Simulation summary

GaNZr3 (Cmcm, #63), (110) surface, 9.7 Å film by MACE-MPA-0 (machine-learned potential) => surface formation energy 1.89 J m-2
Ag6Hf3Ti2Zr (Cmm2, #35) by HSE06 => density of states within about 0.4 eV of the Fermi energy 0.440 states/eV per atom, mixing enthalpy with respect to P4mm HfZrAg2 and P4mm HfTiAg2 7.909 meV/atom